{"compound": "hexagonal CaGeRh3Si", "space_group": "No. 187", "method": "N12", "formation energy [eV/atom]": -0.84}
{"compound": "cubic AgF6K2Rh", "space_group": "No. 225", "method": "r2SCAN", "density [g/cm³]": 4.214, "mean distance to the nearest neighbour [Å]": 2.231, "lattice constant a [Å]": 8.596, "mean distance from the K site to its 12 nearest neighbours [Å]": 3.043}
{"compound": "tetragonal In5IrLa", "space_group": "No. 123", "method": "HSE06", "volume [Å³/atom]": 24.1}
{"compound": "hexagonal BiCa", "space_group": "No. 194", "system": "+1.6% equibiaxial strain in (0001)", "method": "r2SCAN", "density of states within about 0.2 eV of the Fermi level [states/eV per atom]": 0.338, "mean Fermi velocity [10⁵ m/s]": 7.556, "mean in-plane stress, positive in tension [GPa]": 1.266}
{"compound": "monoclinic ordered Ga0.5Al0.25In0.25As0.75Sb0.25", "space_group": "No. 8", "method": "PBEsol", "remark": "without LO-TO splitting", "highest zone-center phonon [cm-1]": 352}
{"compound": "InGaBP3", "space_group": "Cm", "method": "r2SCAN", "lattice constant a [Å]": 12.41, "lattice constant b [Å]": 3.684, "lattice constant c [Å]": 5.406, "density [g/cm³]": 4.300, "mean distance to the nearest neighbour [Å]": 2.151, "β of the conventional cell [°]": 115.8}
{"compound": "MgCdSSe", "space_group": "Pmm2", "system": "-0.8% biaxial strain in the (010) plane", "method": "r2SCAN", "lowest optical phonon at the zone centre (negative if imaginary) [cm⁻¹]": 66.19, "mean lattice thermal conductivity at 300 K [W/(m K)]": 9.363, "mean lattice thermal conductivity at 300 K with a single isotope of each element [W/(m K)]": 9.724}
{"compound": "rhombohedral Al3O8ScZn2", "space_group": "No. 166", "method": "MACE-MPA-0 (machine-learned potential)", "shear modulus (Hill average) [GPa]": 86.15, "Young's modulus (Hill average) [GPa]": 222.9, "elastic constant C11 [GPa]": 300.6, "elastic constant C12 [GPa]": 114.3, "elastic constant C13 [GPa]": 105.9, "elastic constant C33 [GPa]": 370.0}